Computed values

Al3BiO6 (Cmc2_1) / r²SCAN+rVV10 / formation energy -2.85 eV per atom
Ni3O8Sb2 (Cm) / r²SCAN+U / formation energy -1.09 eV per atom
C3F22Si8 (C2) / rev-vdW-DF2 / formation energy -2.63 eV per atom
BaMoN4Zn2 (P3_121) / r2SCAN / formation energy -0.58 eV per atom